DFT (r2SCAN) run on reduced-density amorphous InGaZnO₄ (ρ = 4.75 g cm⁻³), O atom (bonded to 2 In and 2 Zn; 3.26 Å from the defect) at interstitial H (charge +1; as a hydroxyl; nearest metals Zn at 2.4 Å, In at 2.5 Å, Zn at 2.8 Å, Zn at 2.9 Å and Ga at 3.2 Å) (remark: not checked against measurements; a learned potential made the glass; includes a lasting rearrangement of the glass; without the cell's charged background, about 0.2 eV higher per unit of positive charge; with the core hole its sign may differ) finished: O 1s binding energy shift in the initial-state approximation, relative to the O mean in the pristine film = 0.14 eV, O 1s BE shift (initial state only, same atom, defective minus pristine) = 0.03 eV